With rev-vdW-DF2, we obtain for the reaction Ir(MeCp)(cod)* → Ir(cod)* + (MeCp)* on Ir(111) precovered with 5.6 CO per nm² (1.61 nm² cell, cod: 1,5-cyclooctadiene) (remark: DFT didn't follow the whole path) a stretched Ir-C bond length in the TS geometry (bond breaking) of 2.16 Å, a ν_imag of the transition state (magnitude, slab frozen) of 31 cm^-1, a transition-state net Bader charge of the adsorbate of 0.51 e and a ZPE correction to the forward barrier of -0.06 eV.